First-principles data

ordered W0.5Mo0.5Se2 (space group Pm), 2D sheet, 4L; PBE+D3(BJ); cleavage energy E_cl: 0.58 J/m2